Calculated properties

Crystal & System & Theory & E_form [eV] \\
\hline
BiSbTe2Se & neutral Se antisite on the Te site (SeTe) (site 1 of 4) in a sheet, pure-element reservoirs, 20-atom supercell & PBEsol & -0.17 \\